{"formula": "SeTeZr", "sg": "P6_3mc, no. 186", "xc": "rVV10", "formation energy from the elements [eV/atom]": -1.07}
{"formula": "AgCu2Ni2", "sg": "Fmm2, no. 42", "xc": "PBEsol", "volume [Å³ per atom]": 12.0}
{"formula": "K7NaO4", "sg": "Imm2, no. 44", "xc": "PBEsol", "formation energy from the elements [eV/atom]": -1.04}
{"formula": "O4PtRu", "sg": "I4_1md, no. 109", "xc": "MN15-L", "electronic density of states near the Fermi level (within about 0.4 eV) [states/eV per atom]": 0.403}